crystal  symmetry  system  experiment  functional  remark  result
cubic spinel CdIn2O4  -  -  -  r²SCAN+rVV10  -  enthalpy of formation -1.75 eV/atom
Ta2Ti2CN3  Pm  -  -  PBEsol+DMFT  -  largest persistent d-electron local moment in the paramagnet 0.198 μB; largest equal-time local magnetic moment of any d shell 1.455 μB; quasiparticle mass enhancement 1.167
LiVPtZn  F-43m  -  -  SCAN  -  V/N 13.0 Å³ per atom
Ni3Ag3Sn2  P-6m2  -  -  DFT (PBEsol)  -  density of states N(E) averaged over approximately EF ± 0.2 eV 0.599 states/eV per atom; Hill shear modulus 39.98 GPa; E_Hill 109.0 GPa; single-crystal elastic constant C11 173.2 GPa; single-crystal elastic constant C12 103.9 GPa; single-crystal elastic constant C13 109.3 GPa
Zr4Si3Ge5  Cm  -  -  PET-MAD-S 1.6 (machine-learned potential)  -  speed of sound (shear waves, polycrystal) 3.460 km/s; θD from elastic constants 436.2 K
NaLiHfF6  P312  -  -  PET-MAD-S 1.6 (machine-learned potential)  -  single-crystal elastic constant C44 39.45 GPa; Poisson's ratio νH in the Hill approximation 0.271; longitudinal acoustic velocity (polycrystalline average) 4.430 km/s; speed of sound (shear waves, polycrystal) 2.483 km/s; θD from elastic constants 357.0 K
Cu2Ag  P-3m1  -  -  DFT (r2SCAN)  -  V/N 13.5 Å³ per atom
Tl3In2Cl2Br3  Cm  -  -  PET-MAD-S 1.6 (machine-learned potential)  -  Hill shear modulus 5.21 GPa; E_Hill 14.35 GPa; Γ-point frequency of the computational cell's topmost phonon branch 125.6 cm^-1; Poisson's ratio νH in the Hill approximation 0.377; longitudinal acoustic velocity (polycrystalline average) 2.196 km/s; speed of sound (shear waves, polycrystal) 0.977 km/s
HfTi3C2N2  P4/mmm  -  -  DFT (PBEsol)  -  bulk elastic modulus 274 GPa
alpha-PbO2-type SnO2  Pbcn  under +5.4% shear between [010] and [100]  unstrained SnO2 (P42/mnm): static permittivity = 9 (ceramic)  DFT (PBEsol)  doubtful  εs 13.4
HfZrO4  I-4m2  -  -  hybrid DFT (HSE06)  -  computed Eg (direct) 5.954 eV
Sn2ClF5  I4mm  -  -  hybrid DFT (HSE06)  -  computed Eg 4.07 eV
Si5C  P3m1  -0.8% isotropic strain within the (0001) plane  -  optPBE-vdW  -  V/N 17.0 Å³ per atom
Al3PAsSb  Cm  -  -  SevenNet-0 (machine-learned potential)  -  V/N 24.3 Å³ per atom
LuAlTa2O8  Imm2  -  -  hybrid DFT (HSE06)  -  enthalpy of formation -3.10 eV/atom
Ba6SnGeO2  Fm-3m  -  -  vdW-DF3-opt1  -  Hill shear modulus 27.92 GPa; E_Hill 68.88 GPa; Γ-point frequency of the computational cell's topmost phonon branch 308.7 cm^-1; Poisson's ratio νH in the Hill approximation 0.234; longitudinal acoustic velocity (polycrystalline average) 3.764 km/s; speed of sound (shear waves, polycrystal) 2.219 km/s
Zn5S4Te  P3m1  -  -  DFT (r2SCAN)  without LO-TO splitting  highest phonon wavenumber at q = 0 (without LO–TO splitting) 340 cm^-1
IrSnTe4  C2/m  under uniaxial strain of +3% in the [001] direction  -  DFT (r2SCAN)  -  V/N 28.9 Å³ per atom
LiInZrSe3  P21/m  -  -  optB88-vdW  -  orientationally averaged effective hole mass (harmonic average) 0.516 m₀
SrMoIr  P4/nmm  -  -  hybrid DFT (HSE06)  -  V/N 24.1 Å³ per atom
HfTe  P-6m2  pressure: 4 GPa  -  LAK  -  density of states N(E) averaged over approximately EF ± 0.2 eV 0.103 states/eV per atom
MoN2  P63/mmc  +0.8% uniaxial strain along [1-100]  -  hybrid DFT (HSE06)  -  computed Eg (direct) 1.565 eV
L12 Fe3Pt  Pm-3m  -3% isotropic strain within the (111) plane  -  hybrid DFT (HSE06)  doubtful: the cells may be in different spin or electronic states, so their differences needn't come from the stated change  lowest ω_opt(Γ) (< 0 if imaginary) 121.0 cm^-1
Fe7Ga  I4/mmm  -  -  hybrid DFT (HSE06)  -  magnetization M 2.52 Bohr magnetons per atom